Computed values

compound; space group; case; theory; remark; substitutional energy [eV]
SrPd₂GaSi; P4/nmm; In replacing Si, substitution level 1/8; HSE; doubtful: it includes the strain energy of another functional's geometry; -0.15
PtPd₂Al; I4/mcm; Ag replacing Pt, substitution level 1/8; GGA-PBEsol; -; 0.57
D022 TaAl₃; I4/mmm; Ni replacing Ta, substitution level 1/9; HSE; -; 1.18
GeSi₄C₂; Cm; As replacing Si (site 5 of 8), substitution level 1/24; AM05; doubtful: it includes the strain energy of another functional's geometry; 0.20